Calculations on Rb2CdZn2S4 [C2/m, #12] with DFT-PBEsol (remark: doubtful) yield a mh* (harmonic average over directions) of 0.916 m_0.